Simulation summary

| compound | symmetry | method | enthalpy of formation [eV/atom] |
|---|---|---|---|
| RuPdZnGa | F-43m | r2SCAN meta-GGA | -0.42 |